Simulation summary

## monoclinic trilithium tantalate [#13], free holes
HSE06 + spin-orbit coupling results
thermoelectric power at 600 K and a carrier density of 1e+18 cm⁻³: 813 μV/K
thermoelectric power at 600 K and a carrier density of 1e+19 cm⁻³: 615 μV/K
thermoelectric power at 600 K and a carrier density of 1e+20 cm⁻³: 418 μV/K
thermoelectric power at 600 K and a carrier density of 1e+21 cm⁻³: 230 μV/K

## tetragonal PtSe [#131], negative charge carriers (e⁻)
HSE06 + spin-orbit coupling results
thermoelectric power at 600 K and a carrier density of 1e+18 cm⁻³: -564 μV/K
thermoelectric power at 600 K and a carrier density of 1e+19 cm⁻³: -368 μV/K
thermoelectric power at 600 K and a carrier density of 1e+20 cm⁻³: -187 μV/K
thermoelectric power at 600 K and a carrier density of 1e+21 cm⁻³: -78 μV/K

## tetragonal Bi₄Pd₄Zr₃ [#121], negative charge carriers (e⁻)
HSE06 + spin-orbit coupling results
thermoelectric power at 600 K and a carrier density of 1e+18 cm⁻³: -427 μV/K
thermoelectric power at 600 K and a carrier density of 1e+19 cm⁻³: -284 μV/K
thermoelectric power at 600 K and a carrier density of 1e+20 cm⁻³: -159 μV/K
thermoelectric power at 600 K and a carrier density of 1e+21 cm⁻³: -91 μV/K

## tetragonal CuMgAs [#129], negative charge carriers (e⁻)
HSE06 + spin-orbit coupling results
thermoelectric power at 600 K and a carrier density of 1e+18 cm⁻³: 76 μV/K
thermoelectric power at 600 K and a carrier density of 1e+19 cm⁻³: -119 μV/K
thermoelectric power at 600 K and a carrier density of 1e+20 cm⁻³: -155 μV/K
thermoelectric power at 600 K and a carrier density of 1e+21 cm⁻³: -55 μV/K

## BaZnAsF [P4/nmm], electrons
HSE06 + spin-orbit coupling results
thermoelectric power at 600 K and a carrier density of 1e+18 cm⁻³: -459 μV/K
thermoelectric power at 600 K and a carrier density of 1e+19 cm⁻³: -265 μV/K
thermoelectric power at 600 K and a carrier density of 1e+20 cm⁻³: -91 μV/K

## 6H-carborundum [#186], negative charge carriers (e⁻)
r2SCAN + spin-orbit coupling results
thermoelectric power at 600 K and a carrier density of 1e+18 cm⁻³: -633 μV/K
thermoelectric power at 600 K and a carrier density of 1e+19 cm⁻³: -435 μV/K
thermoelectric power at 600 K and a carrier density of 1e+20 cm⁻³: -240 μV/K
thermoelectric power at 600 K and a carrier density of 1e+21 cm⁻³: -78 μV/K

## BaAl2GeS6 [P1], electrons
r2SCAN + spin-orbit coupling results
thermoelectric power at 600 K and a carrier density of 1e+18 cm⁻³: -723 μV/K
thermoelectric power at 600 K and a carrier density of 1e+19 cm⁻³: -525 μV/K
thermoelectric power at 600 K and a carrier density of 1e+20 cm⁻³: -328 μV/K
thermoelectric power at 600 K and a carrier density of 1e+21 cm⁻³: -138 μV/K

## zircon-type scandium orthoarsenate, free holes
r2SCAN + spin-orbit coupling results
thermoelectric power at 600 K and a carrier density of 1e+18 cm⁻³: 802 μV/K
thermoelectric power at 600 K and a carrier density of 1e+19 cm⁻³: 604 μV/K
thermoelectric power at 600 K and a carrier density of 1e+20 cm⁻³: 408 μV/K
thermoelectric power at 600 K and a carrier density of 1e+21 cm⁻³: 223 μV/K